compound, symmetry, system, method, result, measured
ZnMoN2, P63mc, -, r2SCAN+rVV10, crystallographic density Dx 7.54 g/cc; energy relative to competing phases -6 meV per atom; E_coh per atom 4.81 eV/atom, -
calcium orthogermanate, I4_1/acd, -, DFT-r2SCAN, crystallographic density Dx 4.42 g/cc; energy relative to competing phases 95 meV per atom; E_coh per atom 5.48 eV/atom, "Ca2GeO4 (γ, olivine type, Pnma): density 3.53 g/cm³"
Ag4Cd, I4/m, -, r2SCAN+rVV10, crystallographic density Dx 10.36 g/cc; energy relative to competing phases 1 meV per atom; E_coh per atom 2.85 eV/atom; density of states at the Fermi level 0.26 per eV per atom, -
Al2SbP, P-4m2, -, DFT-r2SCAN, crystallographic density Dx 3.49 g/cc; energy relative to competing phases 78 meV per atom, -
CoHf2N2, I4/mmm, -, DFT-r2SCAN, crystallographic density Dx 12.64 g/cc; energy relative to competing phases -21 meV per atom; E_coh per atom 6.96 eV/atom; density of states at the Fermi level 0.18 per eV per atom, -
galena (lead sulfide), Fm-3m, -, vdW-DF3-opt2, crystallographic density Dx 7.53 g/cc; energy relative to competing phases -314 meV per atom, "density 7500 kg/m³ (cubic, 299 K)"
pyrochlore yttrium pyrogermanate, Fd-3m, -, DFT-r2SCAN, crystallographic density Dx 5.93 g/cc; energy relative to competing phases -48 meV per atom; E_coh per atom 6.12 eV/atom, -
Ti4MoC5, I4/m, -, DFT-r2SCAN, crystallographic density Dx 5.71 g/cc; energy relative to competing phases 25 meV per atom; E_coh per atom 7.07 eV/atom; density of states at the Fermi level 0.28 per eV per atom, -
rock salt yttrium bismuthide, Fm-3m, -, r2SCAN+rVV10, crystallographic density Dx 7.94 g/cc; E_coh per atom 4.59 eV/atom; density of states at the Fermi level 0.115 per eV per atom, -
RaAl2O4, P6_322, -, r2SCAN+rVV10, crystallographic density Dx 5.34 g/cc; energy relative to competing phases -64 meV per atom; E_coh per atom 6.27 eV/atom, -
RbPd4As2, Cmmm, -, DFT-r2SCAN, crystallographic density Dx 7.45 g/cc; energy relative to competing phases 25 meV per atom; E_coh per atom 3.70 eV/atom; density of states at the Fermi level 0.66 per eV per atom, -
ScCoGe, Pnma, nonmagnetic calculation, DFT-r2SCAN, crystallographic density Dx 6.45 g/cc; density of states at the Fermi level 0.412 per eV per atom, -
MnRh4, I4/m, -, DFT-r2SCAN, crystallographic density Dx 11.27 g/cc; energy relative to competing phases 12 meV per atom; E_coh per atom 5.16 eV/atom; density of states at the Fermi level 1.15 per eV per atom, -
rubidium ferrate, Pnma, -, DFT-r2SCAN, crystallographic density Dx 3.78 g/cc; energy relative to competing phases -137 meV per atom; E_coh per atom 4.07 eV/atom, -
cubic thallium(III) oxide, -, -, DFT-r2SCAN, crystallographic density Dx 10.18 g/cc; E_coh per atom 3.32 eV/atom; density of states at the Fermi level 0.048 per eV per atom, "density 10.2 g/cm³ (cubic, 298 K), cohesive energy 3.12 eV per atom (heats of formation)"
SrAu2SnS4, I222, -, DFT-r2SCAN, crystallographic density Dx 5.85 g/cc; energy relative to competing phases 35 meV per atom; E_coh per atom 3.76 eV/atom, -
Li2ZnSiS4, Pc, -, r2SCAN+rVV10, crystallographic density Dx 2.55 g/cc; energy relative to competing phases -25 meV per atom; E_coh per atom 3.93 eV/atom, -
Y2ScN3, P-3m1, -, DFT-r2SCAN, crystallographic density Dx 5.41 g/cc; energy relative to competing phases 51 meV per atom; E_coh per atom 6.42 eV/atom, -
V2B3, Cmcm, nonmagnetic calculation, DFT-r2SCAN, crystallographic density Dx 5.42 g/cc; E_coh per atom 6.43 eV/atom; density of states at the Fermi level 0.386 per eV per atom, -
Li2NiSnO4, I-4m2, -, DFT-r2SCAN, crystallographic density Dx 5.59 g/cc; energy relative to competing phases 11 meV per atom; E_coh per atom 4.61 eV/atom, -
divanadium carbide, P-3m1, -, DFT-PBEsol, crystallographic density Dx 5.96 g/cc; energy relative to competing phases 18 meV per atom; density of states at the Fermi level 0.43 per eV per atom, "density 5.75 g/cm³ (Mo2C type, x-ray)"
AgSe2, Pa-3, -, DFT-r2SCAN, crystallographic density Dx 6.37 g/cc; energy relative to competing phases -22 meV per atom; E_coh per atom 2.73 eV/atom; density of states at the Fermi level 0.50 per eV per atom, -
Tm2Ni2In, Cmmm, -, DFT-r2SCAN, crystallographic density Dx 9.80 g/cc; energy relative to competing phases -35 meV per atom; density of states at the Fermi level 0.49 per eV per atom, -
YCu9Ga2, I4_1/amd, -, DFT-r2SCAN, crystallographic density Dx 8.15 g/cc; energy relative to competing phases 35 meV per atom; E_coh per atom 3.91 eV/atom; density of states at the Fermi level 0.45 per eV per atom, -